With hybrid DFT (HSE06), we obtain for La$_\text{Zr}$ in ordered Hf$_{0.5}$Zr$_{0.5}$O$_{2}$ in Cmmm a displacement of the La atom from the lattice site (charge +1) of 0.45 Å.